HSE06 run on α-quartz SiO2 (space group P3221), B on Si's site, charge +1, spin 1, about C2 symmetry, nucleus: O with 2 Si at 1.59 to 1.63 Å, 2.61 Å from the atom with the most spin, mean of 2 alike (remark: a lower, rearranged state exists; HSE06, which gave the structure, may spread the hole too far) finished: principal ¹⁷O hyperfine value (smallest in size) = 2.19 MHz, principal ¹⁷O hyperfine value (middle in size) = 2.25 MHz, principal ¹⁷O hyperfine value (largest in size) = -11.5 MHz, core-polarization part of the isotropic ¹⁷O hyperfine coupling = 3.73 MHz
ωB97M-V//ωB97X-D3(BJ) run on the gas-phase dissociative ionization e⁻ + CoClBr → CoBr + Cl⁺ + 2 e⁻ (remark: not checked against measurements) finished: thermochemical threshold energy at 0 K = 17.08 eV
HSE06 run on wurtzite gallium mononitride (space group P63mc, No. 186), interstitial iron, charge +1, spin 3/2, about C3v symmetry, nucleus: N with 4 Ga at 1.94 to 2.09 Å and 1 Fe at 2.11 Å, 2.11 Å from the atom with the most spin, mean of 3 alike finished: net p spin on the atom (in its PAW sphere) = 0.013 electrons
transition-state theory on ωB97M-V//r2SCAN+rVV10 run on β-Si3N4(0001) with 6.0 OH and 6.0 NH per nm², HfCl4 adsorbed on a full inhibitor layer of (dimethylamino)trimethylsilane (bound by SiMe3(NMe2) + H* → SiC3H9* + C2H7N; 2.0 per nm²), less one molecule per cell,, 1.50 nm² cell (remark: not checked against measurements; the slab has a lower form; with estimated vibrations) finished: Arrhenius activation energy of molecular desorption (250 °C) = 1.91 eV, log10 of the rate constant of molecular desorption in s⁻¹ (150 °C) = -4.7, log10 of the rate constant of molecular desorption in s⁻¹ (250 °C) = -0.3, log10 of the rate constant of molecular desorption in s⁻¹ (350 °C) = 2.6
RPBE//rev-vdW-DF2 run on dissociation step C2_ads → 2 C_ads on Ru(0001) finished: activation barrier from the adsorbed reactant = 1.16 eV
RPBE run on a 2-atom Au cluster on Cu(100), lowest form found, unreacted with the surface (remark: the same calculation in r2SCAN+rVV10 missed its lab check) finished: binding energy per atom against isolated adatoms (positive if bound) = 0.03 eV, energy to detach one atom as an isolated adatom = 0.06 eV, energy per atom relative to the bulk metal = -0.23 eV, binding energy per atom against free atoms (positive if bound) = 2.69 eV
RPBE at r2SCAN's lattice run on m-hafnium(IV) oxide, pair made of strontium incorporated on the hafnium sublattice and sulfur incorporated on the oxygen sublattice, charge +4, at a 3-fold site of O, C1 symmetry, local vibrational mode: the 2nd highest of 3, mainly a stretch of O-S (remark: its lab check passed, but had no case like this) finished: harmonic wavenumber = 867 cm-1
a mean-field microkinetic model on RPBE//rev-vdW-DF2 (worse than guessing on published processes) run on thermal-mode ALD Mo on Mo(110) (precursor: Mo(C6H6)(CO)3, co-reactant: CH3OH), doses: 10 Pa for 2 s then 100 Pa for 10 s, with 5 s purges (remark: this model missed its lab check; the model has no sink for the precursor's carbon, so any that stays limits growth; saturation is unsure, as dense layers rebuild the surface; self-limited growth, with solid Mo2C favoured) finished: net Mo growth per cycle (100 °C) = 0.91 atoms/nm²
transition-state theory on r2SCAN+rVV10 (no better than guessing on published processes) run on bare W(110) vs. amorphous Si3N4 (4.3 nm⁻² NH2, 4.3 nm⁻² NH), initial uptake of WCl5 after the inhibitor acetylacetone (enol) (100 Pa; a full layer wherever it stays), P_prec = 10 Pa (remark: this method missed its lab check on sticking probabilities; first steps on ideal surfaces, not a film's selectivity; one patch of a glass that a learned potential made; the limits are for a further step that takes 1 s or no time; the slab has a lower form; this approach missed its lab check on selectivity; uptake on W(110) is rough) finished: lower limit of log10 of the uptake rate on W(110) over that on Si3N4 (250 °C) = -9.6, lower limit of log10 of the uptake rate on W(110) over that on Si3N4 (400 °C) = -11.4, lower limit of log10 of the uptake rate on W(110) over that on Si3N4 (550 °C) = 9.0, upper limit of log10 of the uptake rate on W(110) over that on Si3N4 (250 °C) = -3.9, upper limit of log10 of the uptake rate on W(110) over that on Si3N4 (400 °C) = -4.0, upper limit of log10 of the uptake rate on W(110) over that on Si3N4 (550 °C) = 19.5
r2SCAN run on low-density amorphous structure of InGaZnO4 at 5.53 grams per cubic centimetre, O atom (bonded to 2 Ga and 1 Zn; 2.57 Å from the defect) at an O vacancy holding two H (charge +2; as one H on metal and a hydroxyl; the missing O was bonded to 1 Ga and 2 Zn; nearest metals Ga at 2.1 Å, Zn at 2.2 Å, Zn at 2.5 Å, Zn at 3.3 Å and Ga at 3.9 Å) (remark: such values missed their lab check; a learned potential made the glass) finished: quadrupole coupling C_Q of ¹⁷O = 5.41 MHz, field-gradient asymmetry η = 0.52
r2SCAN run on zinc-blende SiGe, palladium incorporated on the silicon sublattice, alloy with ordered site occupancies, energetically preferred defect structure taken separately for each charge (remark: the same atoms are lower as another defect; the spin is unsure; not checked against measurements) finished: transition level above valence band (0/-1) = 0.58 eV, pressure coefficient of the transition level's height above the valence band (0/-1) = 2 meV/GPa, pressure coefficient of the transition level's depth below the conduction band (0/-1) = -20 meV/GPa
HSE06 run on Re on Mo's site beside O on S's site in free-standing monolayer 2H-MoS2 finished: most stable charge with Fermi level in mid gap = 1 e, highest stable charge = 1 e, lowest stable charge = 0.00 e
r2SCAN with half a core hole run on amorphous 1:2:1 indium-gallium-zinc oxide, O atom (neighbours In at 2.06 Å (which has 5 O), In at 2.06 Å (5 O), In at 2.11 Å (5 O)), defect-free, melt-quenched sample 1, broadened by 1 eV, energy scale aligned to the experimental peak of ZnO (remark: not checked against measurements; a learned potential made the glass) finished: peak cross-section of the O K-edge absorption (1st of 4 peaks) = 1.19 Mb, peak cross-section of the O K-edge absorption (2nd of 4 peaks) = 0.72 Mb, peak cross-section of the O K-edge absorption (3rd of 4 peaks) = 0.68 Mb, peak cross-section of the O K-edge absorption (4th of 4 peaks) = 0.73 Mb
PBE0-D3(BJ) run on gaseous Ir(EtCp)(chd), chd: 1,3-cyclohexadiene finished: shortest Ir-C distance (centre to ligand) = 2.104 Å, longest Ir-C distance (centre to ligand) = 2.247 Å, intrinsic atomic orbital charge on the central Ir = 0.76 e, Bader charge on the central Ir = 0.54 e
RPBE//rev-vdW-DF2 run on Co(CH3N(CH3)CH2CHN(CH3)CH3)Cl2 adsorbed on the Si-terminated CoSi2(111) surface (remark: the same calculation in rev-vdW-DF2 missed its lab check; a bond is so stretched that an adsorbate may be little more than its pieces; some starts fell apart, so it may be short-lived) finished: formation energy (against Co(s), CH4(g), NH3(g), HCl(g) and H2(g)) = 6.75 eV
PBEsol on r2SCAN geometries run on TaSi2 (space group P6222), Ru migration by the interstitial mechanism (remark: not checked against measurements) finished: migration barrier (along [100]) = 2.00 eV, migration barrier (in all three dimensions) = 2.15 eV, solution energy at the highest saddle (against bulk Ru) = 4.85 eV
LDA on r2SCAN+rVV10 geometries run on a free-standing (110) film of 16 cation layers cut from zinc blende (F-43m) AlN, indexed on a 4.4 × 4.4 × 4.4 Å cell, bare (remark: not checked against measurements) finished: surface energy (mean of both faces) = 2.59 J/m2, energy relative to the bulk wurtzite (P63mc) phase = 317.6 meV per cation, energy of the crystal that it was cut from relative to the bulk wurtzite (P63mc) phase = 45.3 meV per cation, magnitude of the difference between its faces' vacuum levels = 0.00 eV
ωB97M-V/SMD//B3LYP-D4 run on second transition state (TS2) in the mechanism by which HCl cleaves the In–P bond of In(OH)2(H2O)-PH2 (a cluster representing InP) in water, 3 further explicit waters, etchant at 1 mol/L, its parts already together, a path on which the metal first binds the new group; at this point: H transfer finished: In-P Wiberg bond order (bond to the leaving group) = 0.71, intrinsic atomic orbital charge on the central In = 1.31 e, intrinsic atomic orbital charge on the leaving P = -0.02 e
transition-state theory on HSE06-D3(BJ)//r2SCAN+rVV10 run on hydroxylated monoclinic ZrO2(-111), with 4.5 bridging OH per nm², reaction C4H10O3P* + H2O → BuPO3H2 + OH* at a full inhibitor layer of butylphosphonic acid (bound by BuPO3H2 + OH* → PC4H10O3* + H2O; 4.5 per nm²), 1.33 nm² cell, gas at 10 Pa (remark: r2SCAN+rVV10 missed its lab check on layers' densities and losses; other bonds change too; the reference surface relaxed to a lower form) finished: Arrhenius activation energy of desorption of the gaseous product (250 °C) = 1.61 eV, log10 of the rate constant of desorption of the gaseous product in s⁻¹ (250 °C) = 5.3
HSE06 run on diamond cubic elemental silicon, interstitial tantalum, net magnetization 3 μB (q = +2), 2 μB (q = +1) (remark: the spin is unsure) finished: transition level above valence band (+2/+1) = 0.27 eV, transition level below conduction band (+2/+1) = 0.87 eV; vs experimental value: Si (Fd-3m): defect level above the valence band 0.24 eV (for Ta, double donor, interstitial)
r2SCAN-D4//ωB97X-D3(BJ) run on gaseous IrCl(NH2), name: amidochloroiridium (remark: not checked against measurements; a ground state's spin is unsure) finished: vertical ionization energy = 8.81 eV, adiabatic ionization energy = 8.62 eV, vertical electron affinity = 1.69 eV, adiabatic electron affinity = 2.03 eV
PBE0-D3(BJ)/SMD//B3LYP-D4 run on the aqueous cleavage of the Si-O bond of Si(OH)3-OSiH3 (a cluster model of SiO2) by HF with H3PO4, 3 further explicit waters, etchant at 1 mol/L, its parts already together, associative path (remark: this method missed its lab check) finished: Gibbs energy barrier at 25 °C (largest rise from the reactants or any minimum reached first) = 49.8 kJ/mol, log10 of the Eyring rate per bond in s⁻¹ (25 °C, 1 mol/L of preassociated etchant) = 4.1
RPBE//rev-vdW-DF2 run on RuH2(PF3)2(a) → RuH2(PF3)(a) + PF3(a) on the (110) face of CsCl-prototype RuSi terminated by both Ru and Si (remark: this method puts whole depositions too far uphill) finished: reaction energy (each species adsorbed separately) = 0.02 eV
r2SCAN ΔSCF on r2SCAN+rVV10 geometries run on clean Co(0001) surface, surface Co atom (bonded to 9 Co, and to 2 C of the adsorbate; 0.2 Å above the adsorbate-free surface's top heavy atom) beside reacted AlEt3 (split into C4H10Al (on Co) and C2H5 (on Co)), adsorbed at an areal density of 1.19/nm² (remark: its lab check passed, but had no case like this; other products may be lower; about the mean of a spin-split line) finished: core-level Co 2p3/2 binding-energy shift (relative to the substrate's own line) = -0.05 eV, initial-state part of the Co 2p3/2 shift (relative to the substrate's own line) = -0.15 eV, final-state (screening) part of the Co 2p3/2 shift (relative to the substrate's own line) = 0.10 eV
LAK + Landauer transport run on NiSi grain boundary (MnP structure type, asymmetric, 111°, planes (1 0 1)/(-5 -3 1)) (remark: the same calculation in r2SCAN missed its lab check on pure metals' clean boundaries; may not be converged) finished: specific resistance = 1.78 fΩ m², mean electron reflection probability (incident from the (1 0 1) grain) = 52.0 %, mean electron reflection probability (incident from the (-5 -3 1) grain) = 51.3 %, Landauer conductance per area = 0.2900 ×10¹⁵ S/m²
scalar-relativistic CCSD(T) run on an isolated pair of neutral N and Zn atoms, lowest electronic state found, relative to the separate atoms (remark: not checked against measurements) finished: interaction energy (0.125 Å apart) = 10067.5 eV, interaction energy (0.15 Å apart) = 7261.2 eV, interaction energy (0.2 Å apart) = 4110.4 eV, interaction energy (0.25 Å apart) = 2552.2 eV, interaction energy (0.3 Å apart) = 1707.7 eV, interaction energy (0.35 Å apart) = 1198.8 eV
detailed balance with unit sticking on optB88-vdW//rev-vdW-DF2 run on CH3I(ads) on Ti5Si3(0001) with Si/Ti termination (remark: the same calculation in rev-vdW-DF2 missed its lab check on binding energies; the program warned about an electronic state; some starts fell apart, so it may be short-lived) finished: log10 of the desorption rate constant in s⁻¹ (200 °C) = 2.4, log10 of the desorption rate constant in s⁻¹ (300 °C) = 4.5, log10 of the desorption rate constant in s⁻¹ (400 °C) = 6.0
PBE0-D3(BJ)//ωB97X-D3(BJ) run on dissociative electron attachment to gas-phase GeHF3 yielding GeHF2⁻ + F (remark: not checked against measurements) finished: thermochemical threshold energy at 0 K = 2.74 eV
r2SCAN+rVV10//rev-vdW-DF2 run on BHBr2(ads) on W(110) (remark: the same calculation in rev-vdW-DF2 missed its lab check; some starts fell apart, so it may be short-lived) finished: adsorption energy (negative if bound) = -3.16 eV, formation energy (against HBr(g), BH3(g) and H2(g)) = -4.72 eV
r2SCAN run on O_i defect in amorphous In-Ga-Zn oxide, cation ratio In:Ga:Zn = 2:3:1, site with a peroxide configuration at q = 0, O–Ga and O–In bonds of 1.94 and 2.12 Å on one O and 2.00 and 2.61 Å on the other, respectively (remark: a learned potential made the glass; not checked against measurements, and a related check on crystals missed; a single hole may be bound too weakly; one site in one model; includes a lasting rearrangement of the glass) finished: transition level below conduction band (0/-1) = 1.38 eV, transition level below conduction band (-1/-2) = 1.29 eV, transition level above valence band (0/-1) = 0.10 eV, transition level above valence band (-1/-2) = 0.20 eV
r2SCAN+rVV10 run on organosilicate glass (SiCOH) with one methyl group to each Si (modelled as Si22C22O33H66), reaction Si-O + HCl → Si-Cl + H-O of one molecule with one Si-O bond, at one 1.64 Å bond picked for a low transition state, with the attacked Si bonded to O at 1.61, O at 1.64, O at 1.64 and C at 1.84 Å, and the leaving O to 2 Si at an angle of 127° to the bond, before the molecule comes (remark: the glass is a bond-switching model) finished: Bader charge of the attacked Si = 3.15 e, Bader charge of the leaving O = -1.64 e
B3LYP-D4/C-PCM run on aqueous cleavage of the Sn-O bond of Sn(OH)3-OZn(OH)(H2O)2 (a cluster model of an oxide of In, Ga, Zn or Sn, such as IGZO or ITO) by HF2⁻, 3 additional explicit water molecules, 1 M etchant, pathway in which the metal first binds the incoming group (remark: this method missed its lab check; the metal has fewer neighbors than in many solids, so may react far more easily than its film; the metal may hold too few waters; ωB97M-V's barriers on metals are below measured ones; forms with a further bridge, which can be much lower, were left out) finished: Gibbs energy rise at 25 °C (between the two points that set ωB97M-V's barrier) = 62.3 kJ/mol